First-principles data

| Crystal | Symmetry | Functional | Result |
|---|---|---|---|
| Y3Mg3C | Fd-3m | r²SCAN | Y-4d N(EF) per eV per Y atom 1.23; C-2p N(EF) per eV per C atom 0.16 |
| CaLa5Ag6 | Cmmm | r²SCAN | Ca-3d N(EF) per eV per Ca atom 0.43; La-5d N(EF) per eV per La atom 1.13; La-4f N(EF) per eV per La atom 0.13; Ag-4d N(EF) per eV per Ag atom 0.066 |
| HfAgSi | P-6m2 | r²SCAN | Hf-5d N(EF) per eV per Hf atom 0.98; Ag-4d N(EF) per eV per Ag atom 0.12; Si-3p N(EF) per eV per Si atom 0.18 |
| BaCoIrP2 | I-4m2 | r²SCAN | Ba-5d N(EF) per eV per Ba atom 0.64; Co-3d N(EF) per eV per Co atom 0.70; Ir-5d N(EF) per eV per Ir atom 0.42; P-3p N(EF) per eV per P atom 0.33 |
| Ni2ZnGa | Fm-3m | r²SCAN | Ni-3d N(EF) per eV per Ni atom 0.65; Zn-3d N(EF) per eV per Zn atom 0.013; Ga-4s N(EF) per eV per Ga atom 0.054; Ga-4p N(EF) per eV per Ga atom 0.39 |
| LaY3Ga4 | P4/mmm | r²SCAN | La-5d N(EF) per eV per La atom 0.52; La-4f N(EF) per eV per La atom 0.12; Y-4d N(EF) per eV per Y atom 0.48; Ga-4s N(EF) per eV per Ga atom 0.063; Ga-4p N(EF) per eV per Ga atom 0.27 |
| La4Mg3Co2 | P2/m | r²SCAN | La-5d N(EF) per eV per La atom 1.04; La-4f N(EF) per eV per La atom 0.10; Co-3d N(EF) per eV per Co atom 0.47 |
| VMnFe2 | P4/mmm | r²SCAN | V-3d N(EF) per eV per V atom 0.37; Mn-3d N(EF) per eV per Mn atom 0.75; Fe-3d N(EF) per eV per Fe atom 0.63 |
| LaRhZn | Pnma | r²SCAN | La-5d N(EF) per eV per La atom 0.69; La-4f N(EF) per eV per La atom 0.088; Rh-4d N(EF) per eV per Rh atom 0.27; Zn-3d N(EF) per eV per Zn atom 0.008 |
| Ca8Pd2Cu | Cm | r²SCAN | Ca-3d N(EF) per eV per Ca atom 0.50; Pd-4d N(EF) per eV per Pd atom 0.074; Cu-3d N(EF) per eV per Cu atom 0.044 |
| NbFeGe | Pnma | r²SCAN | Nb-4d N(EF) per eV per Nb atom 0.65; Fe-3d N(EF) per eV per Fe atom 0.58; Ge-4s N(EF) per eV per Ge atom 0.010; Ge-4p N(EF) per eV per Ge atom 0.095 |
| Hf2B3 | Cmcm | r²SCAN | Hf-5d N(EF) per eV per Hf atom 0.45; B-2p N(EF) per eV per B atom 0.072 |
| BaSrSn2 | Cmcm | r²SCAN | Ba-5d N(EF) per eV per Ba atom 0.33; Sr-4d N(EF) per eV per Sr atom 0.39; Sn-5s N(EF) per eV per Sn atom 0.021; Sn-5p N(EF) per eV per Sn atom 0.24 |
| Ba2Pd6GeB | R-3m | r²SCAN | Ba-5d N(EF) per eV per Ba atom 0.44; Pd-4d N(EF) per eV per Pd atom 0.31; Ge-4s N(EF) per eV per Ge atom 0.027; Ge-4p N(EF) per eV per Ge atom 0.94; B-2p N(EF) per eV per B atom 0.59 |
| Sc5MnCu4 | P4/mmm | r²SCAN | Sc-3d N(EF) per eV per Sc atom 0.68; Mn-3d N(EF) per eV per Mn atom 0.53; Cu-3d N(EF) per eV per Cu atom 0.090 |
| Co3InB | Pm-3m | r²SCAN | Co-3d N(EF) per eV per Co atom 0.58; In-5s N(EF) per eV per In atom 0.018; In-5p N(EF) per eV per In atom 0.068; B-2p N(EF) per eV per B atom 0.051 |
| Sr3Pd8Zn | R3m | r²SCAN | Sr-4d N(EF) per eV per Sr atom 0.37; Pd-4d N(EF) per eV per Pd atom 0.63; Zn-3d N(EF) per eV per Zn atom 0.004 |
| Sc4GaSiN2 | P-6m2 | r²SCAN | Sc-3d N(EF) per eV per Sc atom 0.63; Ga-4s N(EF) per eV per Ga atom 0.033; Ga-4p N(EF) per eV per Ga atom 0.33; Si-3p N(EF) per eV per Si atom 0.18; N-2p N(EF) per eV per N atom 0.021 |
| V5Mn4Ru | P4/mmm | r²SCAN | V-3d N(EF) per eV per V atom 0.69; Mn-3d N(EF) per eV per Mn atom 0.34; Ru-4d N(EF) per eV per Ru atom 0.54 |
| TiSnTe3 | Pnma | r2SCAN+rVV10 | Ti-3d N(EF) per eV per Ti atom 0.27; Sn-5s N(EF) per eV per Sn atom 0.016; Sn-5p N(EF) per eV per Sn atom 0.024; Te-5s N(EF) per eV per Te atom 0.003; Te-5p N(EF) per eV per Te atom 0.071 |
| Pd3Te4 | C2/m | r²SCAN | Pd-4d N(EF) per eV per Pd atom 0.28; Te-5s N(EF) per eV per Te atom 0.034; Te-5p N(EF) per eV per Te atom 0.49 |
| CaAgAu | Imm2 | r²SCAN | Ca-3d N(EF) per eV per Ca atom 0.29; Ag-4d N(EF) per eV per Ag atom 0.028; Au-5d N(EF) per eV per Au atom 0.041 |
| NbRh5Zn2 | I4/mmm | r²SCAN | Nb-4d N(EF) per eV per Nb atom 0.54; Rh-4d N(EF) per eV per Rh atom 0.61; Zn-3d N(EF) per eV per Zn atom 0.017 |
| Na6HgF12 | R-3 | r²SCAN | Hg-5d N(EF) per eV per Hg atom 0.37; F-2p N(EF) per eV per F atom 0.74 |